Calculations on the etch step Cl2(g) → Cl (on a further Si and a further Si) + Cl (on a further Si), with the surface's Si-Si parted (the first reaction of Cl2 near the Si-Si back bond of (*Si)SiCl3; once the site has reacted with 2 HCl) on Si(100)-(2×1) slab fully H-capped at the dimers, one H per dimer atom (1.18 nm² surface cell) with r²SCAN+rVV10 (remark: not checked against measurements) yield an adsorption energy of the reactant in the initial state, negative when bound of -0.25 eV and a reaction energy from the separated reactants to the product of -0.67 eV.
Calculations on the etch step (*O)2SiF2 + MeOH(g) → (*O)SiF2(OCH3) + *OH (MeOH breaking the Si-O back bond; once the site has reacted with 1 HF) on a-SiO2 surface with OH coverage of 4.1 nm⁻² (attack on the 1.61 Å bond of the Si with pre-reaction bonds to F (1.57, 1.58 Å) and O (1.59, 1.61 Å), in a cell of 1.45 nm²) with rev-vdW-DF2//r²SCAN+rVV10 (remark: not checked against measurements; one patch of a glass that a learned potential made; one site of one small amorphous model; the surface is metastable, as it has a lower form) yield an energy of adsorption before reaction (negative = favourable) of -0.85 eV and a reaction energy from separated reactants to product of -0.39 eV.
Calculations on the reaction SiCl3CH3(g) → SiCl2CH3* + Cl* (dissociative adsorption; SiCl2CH3 goes to the C atom and Cl to the Si atom) at an atom of a step's edge and the lower terrace's nearest (bare C and bare Si) on otherwise H-covered 4H-SiC(0001) with bilayer steps (2.62 nm² cell) with rev-vdW-DF2//r²SCAN+rVV10 (remark: not checked against measurements) yield a ΔE_ads before reaction (negative if bound) of -0.59 eV and a reaction energy relative to the separated reactants of -2.28 eV.
With RPBE//r²SCAN+rVV10, we obtain for the etch step *AlF2 + HCl(g) → *AlF2-Cl + H (on 1 O) (HCl splitting its H-Cl bond) on amorphous Al2O3 with 7.2 × 10¹⁴ F atoms/cm² (Al site starting with two Al–F bonds (1.65, 1.72 Å) and two Al–O bonds (1.79, 1.82 Å), 1.11 nm² periodic cell) (remark: not checked against measurements; one patch of a glass that a learned potential made; one site of one small amorphous model; the surface is metastable, as it has a lower form) an energy of adsorption before reaction (negative = favourable) of -0.28 eV and a reaction energy from separated reactants to product of 0.55 eV.
With RPBE//r²SCAN+rVV10, we obtain for the etch step (*N)3Si(NH2) + H2O(g) → (*N)3Si(OH) + NH3(g) (H2O replacing NH2) on amorphous Si3N4 with 4.3 NH2 and 4.3 NH per nm² (at the Si that starts bonded to N at 1.72, N at 1.75, N at 1.77 and N at 1.77 Å, whose 1.72 Å bond breaks, 1.16 nm² cell) (remark: not checked against measurements; one patch of a glass that a learned potential made; one site of one small amorphous model; the surface is metastable, as it has a lower form) an energy of adsorption before reaction (negative = favourable) of -0.26 eV.
With RPBE//r²SCAN+rVV10, we obtain for the reaction NH3(g) → NH2* + H* (dissociative adsorption; NH2 goes to the Si atom and H to the Ge atom) at the two atoms of one dimer (bare Si and bare Ge) on clean Si(001)-(2×1) (2.36 nm² surface cell) (remark: not checked against measurements) a ΔE_ads before reaction (negative if bound) of -1.11 eV and a reaction energy relative to the separated reactants of -1.23 eV.